[ωB97X-D3(BJ)] gas-phase reaction of Rh(CH2CHCH2)(CO) with CH3OH giving the oxidative-addition product RhH(CH2CHCH2)(CH3O)(CO): reaction entropy ΔSr (298 K, 1 bar) = -167.3 J/(mol K), change in zero-point energy on reaction = -2.4 kJ/mol
[DFT (r2SCAN)] amorphous Ga-Zn mixed oxide with a molar Ga-to-Zn ratio of 1:1, Ga atom (bonded to 4 O; to 5 O without the defect; 2.10 Å from the defect) at an O vacancy holding one H (charge +1; as H on metal; the missing O was bonded to 1 Ga and 3 Zn; nearest metals Zn at 2.0 Å, Zn at 2.0 Å, Ga at 2.1 Å, Zn at 2.1 Å and Ga at 3.2 Å) (remark: not checked against measurements; a learned potential made the glass; without the cell's charged background, about 0.2 eV higher per unit of positive charge; with the core hole its sign may differ): initial-state chemical shift of the Ga 1s binding energy from its mean in the defect-free film = 0.00 eV, Ga 1s binding energy shift in the initial-state approximation, relative to the same atom without the defect = 0.27 eV
[DFT (r2SCAN)] hydroxylated α-Al2O3(0001), with 5.1 terminal OH and 5.1 bridging OH per nm², recoil ejection of OH from the surface, whole OH group kicked along the outward surface normal, 1 O–Al bond to the surface, group's O atom 0.61 Å below the topmost atom, 1.37 nm² cell, 0 K (remark: not checked against measurements): neutral OH removal energy at frozen geometry = 5.92 eV
[r2SCAN+rVV10] amorphous HfO2 surface with 6.7 OH groups per nm², loss peak (mostly the O-H stretch of hydrogen-bonded OH bonded to two Hf) in the infrared difference spectrum (after less before, reacting groups only, field normal to the surface, 20 cm-1 line width) of the step O-HfCl3* + H2O → O-HfCl2(OH)* + HCl (earlier: HfCl4 binds at O-H and loses Cl as HCl), in-plane cell area of 1.2 nm² (remark: not checked against measurements; one small patch, and a learned potential made the glass; the product may have lower forms): integrated IR intensity of a single line as high as the loss peak, per cell = 290 km/mol
[HSE06 (partly with r2SCAN force constants) + T-matrix] Si, Cu_i, charge state +1 (remark: not checked against measurements): lowest resonance frequency in phonon scattering from the phase shifts, including broad resonances = 2.1 THz
[harmonic transition-state theory on rev-vdW-DF2] the reaction SiH3CH3* → CH3* + SiH3* on Co/Si-terminated CoSi2(110) (remark: this method missed its lab check on barriers; it probably has a faster way to split; only an estimate, as no saddle converged): log10 k_fwd (s⁻¹) at 200 °C = 4.2, log10 k_fwd (s⁻¹) at 300 °C = 5.4, log10 k_fwd (s⁻¹) at 400 °C = 6.1, log10 of the site-normalized backward rate constant in s⁻¹ at unit coverages, 300 °C = 0.5, log10 of the reaction probability per gas-surface collision at 300 °C = -6.8
[r2SCAN+rVV10] Pt(MeCp)Me3 adsorbed on fluorinated anatase TiO2(101), with 5.2 terminal F and 5.2 bridging F per nm², coverage 0.86 × 10¹⁴ cm⁻², molecular state (remark: not checked against measurements; the gap nearly closes, so it's sensitive to the cell and method): adsorption energy (negative if bound) = -0.79 eV
[DFT (r2SCAN)] C interstitial near the 4H-SiC(11-20)/nitrided SiO2 interface, d = 0.9 Å into 4H-SiC (interface 2), q = +2: 1 C + 2 Si bonded, q = -2: 4 Si bonded (remark: one site in one model; the defect moves or rebonds away from this site; its depth differs with its charge; the same calculation in HSE06 missed its lab check): spacing of the (q/q−1) and (q+1/q) charge transition levels, U_eff = ε(q/q−1) − ε(q+1/q), at q = +1 = 1.36 eV
[TASK on r2SCAN geometries] MgZnO2:Mo (space group Pmc2₁) with Mo substituting 6.25% of Mg, [Mo_Mg] = 1.3×10²¹ cm⁻³, ordered alloy, periodic array of neutral dopants, at the undoped r2SCAN lattice, site symmetry 1, no spin-orbit coupling (remark: not checked against measurements; another form is close in energy, and other methods may prefer it; its carriers are neither clearly free nor bound): computed mean energy of the third-lowest majority-spin Mo d level in the gap (above the valence band edge) = 3.61 eV, computed bottom of the third-lowest majority-spin Mo d level in the gap (above the valence band edge) = 3.42 eV, computed top of the third-lowest majority-spin Mo d level in the gap (above the valence band edge) = 3.64 eV, filling of the third-lowest majority-spin Mo d level in the gap = 100 %, share on Mo of the third-lowest majority-spin Mo d level in the gap = 68 %
[r2SCAN ΔSCF on r2SCAN+rVV10 geometries] clean monoclinic ZrO2(-111) surface, surface Zr atom (bonded to 6 O, and to C of the adsorbate; 0.7 Å below the adsorbate-free surface's top heavy atom; one of 2 alike) beside the adsorbed product of the step ZnEt* → Zn* + Et* (earlier: ZnEt2 dissociates at its bond to Et), adsorption density 0.75 nm⁻² (remark: its lab check passed, but had no case like this; its calibration, in a metal, may not carry over; the product may have lower forms; less sure for a transition metal in a compound): Zr 3d5/2 BE (vs. E_vac of the adsorbate-free surface, one-point calibration to experiment) = 186.28 eV
[optB88-vdW//rev-vdW-DF2] loss of one H atom from adsorbed Si2H6 to the Ir(211) surface, leaving SiH3SiH2* and H*, at a fluorine precoverage of 12.8 atoms per nm², in-plane cell area 1.09 nm² (remark: the same calculation in rev-vdW-DF2 missed its lab check on clean surfaces' barriers; the layer rearranges into a higher form than its reference, and a lower one may exist; an adsorbate has partly split; an adsorbed state may be short-lived; the barrier may be too low, as DFT didn't follow the whole path; an earlier saddle may be higher): reverse barrier height, Eb,rev, from products at infinite separation on the surface = 1.12 eV
[DFT (PBEsol)] Ru(0001) (clean), band of the C-H stretch of CH3 bonded to N (the 4th highest in wavenumber of 7 such; 5 modes per cell) at the reacting site after the step Ta(NMe2)5 → Ta(NMe2)4* + NMe2*, in-plane cell area of 1.0 nm² (remark: such values missed their lab check in r2SCAN+rVV10; another conformer than in r2SCAN+rVV10; the product may have lower forms): mean harmonic wavenumber weighted by IR intensity = 2883 cm^-1